Calculated properties

## Zn_Al defect near the interface between amorphous Al2O3 and the amorphous InGaZn4O7 beneath it, 5.1 Å from interface 2 in a-Al2O3, coordinated by 5 O
HSE results
remark: one site in one model; a metastable level; this method missed its lab check
Fermi level above the amorphous InGaZn4O7 VBM at which charge states 0 and -1 have equal formation energy: 1.05 eV
(0/-1) charge transition level below the CBM of amorphous InGaZn4O7: 1.43 eV
Fermi level above the amorphous Al2O3 VBM at which charge states 0 and -1 have equal formation energy: 0.86 eV
(0/-1) charge transition level below the CBM of amorphous Al2O3: 4.58 eV